{"formula": "gas-phase TS for protolytic formation of B(CH3)(OH)2 from B(CH3)2(OH) and H2O with release of CH4", "case": "singlet pathway", "xc": "ωB97X-D3(BJ)", "absolute value of the imaginary frequency [cm⁻¹]": 1397, "length of the additional B-H bond between the two reactants [Å]": 1.46, "MBO(B–H) for the additional bond between reactants 1 and 2": 0.18, "Hirshfeld fragment charge (first reactant) [e]": -0.08}
{"formula": "cubic Y2O3", "case": "defect pair of an oxygen-site vacancy and a zirconium atom occupying an yttrium lattice site, lowest formation energy configuration for each q", "xc": "DD-r2SCAN", "remark": "not checked against measurements", "V_rel (q = 0) [Å^3]": -2.9}
{"formula": "transition state 1 in the aqueous-phase Si–O scission of the SiO2 model cluster SiF3-OSi(OH)3 by HF", "case": "6 further explicit waters, etchant at 1 mol/L, associative path; at this point: Si-F forms and H transfer", "xc": "B3LYP-D4/C-PCM", "length of the Si–O bond to the leaving group [Å]": 1.578, "absolute value of the imaginary frequency [cm⁻¹]": 83, "incipient Si–F bond length [Å]": 2.527, "angle between the incoming and leaving groups at the reaction center [degrees]": 80}
{"formula": "amorphous In-Ga-Zn oxide (In:Ga:Zn = 3:1:1)", "case": "In atom (bonded to 6 O at 2.16 to 2.34 Å), defect-free, quenched sample 6", "xc": "r2SCAN with semicore states", "remark": "such values missed their lab check, which had only other elements; a learned potential made the glass; the sign means little, as η is near 1", "C_Q (e²qQ/h) of ¹¹⁵In [MHz]": 108}
{"formula": "HfO2 (polar orthorhombic Pca2₁) doped with Ba on 6.25% of the cation sublattice and charge-balanced by vacancies on 3.12% of O sites", "case": "in-plane cell vectors of the polar phase's (111) plane scaled by +2% biaxial strain, own orientation of lowest energy, one special quasi-random Hf30Ba2O62 cell", "xc": "r2SCAN meta-GGA", "remark": "not checked against measurements", "theoretical bandgap energy (counting any defect levels) [eV]": 4.48}
{"formula": "Ni2Al3", "sg": "#164", "case": "vacancy-mediated iridium diffusion, occupying the Al lattice site, associated with a missing Al atom", "xc": "r2SCAN meta-GGA", "remark": "not checked against measurements; the host rearranges differently round the pair and the lone vacancy; in the lowest pair an atom of Ni has filled the Al vacancy and left its own site empty", "Eb(solute–vacancy), with Eb > 0 for attraction [eV]": 0.35}
{"formula": "short-circuited Nb/o-Hf0.5Zr0.5O2/Nb heterostructure (polar Pca2_1 phase, all layers (001)-oriented)", "case": "8 cation planes thick, ordered alloy, bcc Nb strained to fit the film, abrupt single-domain model, polarization counted from cubic fluorite, at the interface that the polarization points toward", "xc": "r2SCAN+rVV10", "remark": "not checked against measurements", "O(film)–Nb(electrode) contacts per unit interface area [per nm²]": 15.1, "shortest O(film)–Nb(electrode) distance [Å]": 2.08, "mean contact distance between the film's oxygen and the electrode's niobium atoms [Å]": 2.24, "Hf(film)–Nb(electrode) contacts per unit interface area [per nm²]": 13.3, "shortest Hf(film)–Nb(electrode) distance [Å]": 2.82, "mean contact distance between the film's hafnium and the electrode's niobium atoms [Å]": 3.37}
{"formula": "the gas-phase protolysis NbBr5 + H2O2 → Nb(OOH)Br4 + HBr", "xc": "r2SCAN-D4//ωB97X-D3(BJ)", "remark": "the same calculation in ωB97M-V missed its lab check on transition metals' reaction enthalpies", "heat of reaction ΔH at 298 K [kJ mol⁻¹]": -35.0}
{"formula": "a-InGaO (In:Ga = 1:5)", "case": "O atom (bonded to 1 In and 2 Ga; 3.64 Å from the defect) (the higher in shift of 2 such) at interstitial H (charge -1; as a hydroxyl; nearest metals Ga at 2.2 Å, In at 2.6 Å, Ga at 2.8 Å, Ga at 2.8 Å and Ga at 3.1 Å)", "xc": "r2SCAN meta-GGA", "remark": "not checked against measurements; a learned potential made the glass; metals trap two of the electrons, and in HSE06 such forms are almost never as stable as charge +1; includes a lasting rearrangement of the glass; without the cell's charged background, about 0.2 eV higher per unit of positive charge; with the core hole its sign may differ", "initial-state O 1s core-level binding energy shift relative to the O average in the defect-free film [eV]": 0.02, "change in the atom's initial-state O 1s binding energy on introducing the defect [eV]": 0.05}
{"formula": "BaTiO3", "sg": "P4mm", "case": "tetragonal perovskite structure, in tension along [111], other stresses relaxed", "xc": "r2SCAN meta-GGA", "remark": "in r2SCAN the structure is unstable, or nearly so, even before it's strained; the structure may change to another form before the highest stress", "elastic strain energy per atom under a tensile strain of 15% [meV/atom]": 110.8, "elastic strain energy per atom under a tensile strain of 17.5% [meV/atom]": 136.4}
{"formula": "Ge-Si bond breaking by HF(aq) plus H3O⁺(aq) in SiGe modeled as a Ge(OH)3-SiH3 cluster", "case": "3 additional explicit water molecules, 1 M preassociated etchant, associative pathway", "xc": "PBE0-D3(BJ)/SMD//B3LYP-D4", "remark": "this method missed its lab check; the change with temperature is unreliable; ωB97M-V's barriers for Ge and SiGe are far above those from measured etch rates", "base-10 logarithm of the per-bond Eyring rate in s⁻¹ at 80 °C and a pre-associated etchant concentration of 1 mol L⁻¹": -16.5}
{"formula": "initially bare 4H-SiC(11-20), after adsorbing 1.9 Br per nm²", "case": "removal of one surface atom as SiBr(g), 1.07 nm² cell", "xc": "rev-vdW-DF2//r2SCAN+rVV10", "remark": "not checked against measurements; an upper bound", "energy cost of removal at the easiest site found, with any ligands abstracted from the surface [eV]": 8.31}
{"formula": "initially bare cubic TaN(100), then modified (added F: 2.6 per nm²)", "case": "recoil ejection of F from the surface, fluorine at the very top of the slab, attached through 1 F–Ta bond, recoiling perpendicularly outward, 0 K, 0.77 nm² cell", "xc": "r2SCAN molecular dynamics", "remark": "not checked against measurements; the fragment may still share charge with the slab where its flight was stopped", "outward kinetic energy of escaped fluorine (estimated, 6.326 eV recoil) [eV]": 0.22}
{"formula": "Ge dangling bond back-bonded to three Ge atoms near the SiO2/Ge(001) interface", "case": "d_int = 1.0 Å (in Ge, from interface #2)", "xc": "r2SCAN meta-GGA", "remark": "one site in one model; one charge is only metastable; the same calculation in HSE06 failed its lab check on Si and SiC", "thermodynamic transition level ε(0/-1) relative to the Ge valence band maximum [eV]": -0.26}
{"formula": "NO adsorbed on hydroxylated m-HfO2(001), 7.6 bridging OH nm⁻²", "case": "molecularly adsorbed at 0.95 per nm²", "xc": "r2SCAN+rVV10", "d_min(N_ads-Hf_surf) [Å]": 2.50, "minimum H-bond length, surface O-H···N (H···acceptor distance) [Å]": 2.30, "largest N-O bond length change upon adsorption [Å]": 0.000}
{"formula": "zinc-blende InP", "sg": "F-43m", "case": "P on In's site next to Sn on In's site, charge +1", "xc": "r2SCAN meta-GGA", "remark": "such values missed their lab check, which had only other elements; one k-point can split like atoms by about 0.3 eV", "initial-state ΔBE(P 2p) vs. defect-free crystal (single atom at r = 1.8 Å from defect center) [eV]": 0.04, "initial-state ΔBE(P 2p) vs. defect-free crystal (single atom at r = 2.2 Å from defect center) [eV]": 1.72, "average change in phosphorus 2p binding energy from its perfect-crystal value for 2 atoms 2.5 Å from the defect center (initial-state approximation) [eV]": 0.82, "initial-state ΔBE(P 2p) vs. defect-free crystal (single atom at r = 3.3 Å from defect center) [eV]": 0.78, "average change in indium 3d binding energy from its perfect-crystal value for 2 atoms 3.5 Å from the defect center (initial-state approximation) [eV]": 0.50, "initial-state ΔBE(In 3d) vs. defect-free crystal (single atom at r = 3.9 Å from defect center) [eV]": 0.08}